Calculated properties

r2SCAN meta-GGA predicts that ZrY2O5 (I-4m2) has a crystallographic density Dx of 5.28 g/cm^3, a decomposition energy (negative if stable) of 168 meV atom⁻¹ and an atomisation energy per atom of 7.20 eV atom⁻¹. DFT (PBE) predicts that SnRh2Eu (Cmcm) has a crystallographic density Dx of 9.75 g/cm^3, a decomposition energy (negative if stable) of 79 meV atom⁻¹, an atomisation energy per atom of 4.63 eV atom⁻¹ and a Fermi-level density of states of 1.31 per eV per atom. r2SCAN meta-GGA gives Hf2CS2 (P-3m1) a crystallographic density Dx of 7.72 g/cm^3, a decomposition energy (negative if stable) of 107 meV atom⁻¹, an atomisation energy per atom of 6.66 eV atom⁻¹ and a Fermi-level density of states of 0.14 per eV per atom. DFT (PBE) gives Sb4Te2Se (R-3m) a crystallographic density Dx of 6.10 g/cm^3, a decomposition energy (negative if stable) of 5 meV atom⁻¹, an atomisation energy per atom of 2.73 eV atom⁻¹ and a Fermi-level density of states of 0.025 per eV per atom.